First-principles data

We ran r²SCAN+rVV10 on lithium- and silicon-codoped wurtzite GaN, with 4.17% and 8.33% of cation sites occupied, respectively (σ = 0, single SQS configuration, Ga42Si4Li2N48) and found that its mean bond length at N sites is 1.919 Å.